First-principles data

an O vacancy with 2 N in place of 2 O beside it near the interface of amorphous SiO2 on amorphous InGaZnO4 (model 2), 0.5 Å into the amorphous InGaZnO4 from interface 1; TASK (remark: one site in one model; one charge is only metastable; the glass itself may hold the carrier; the same calculation in HSE06 missed its lab check); (+3/+1) charge transition level above the VBM of amorphous InGaZnO4: -0.15 eV; (+2/+1) charge transition level above the VBM of amorphous InGaZnO4: -0.52 eV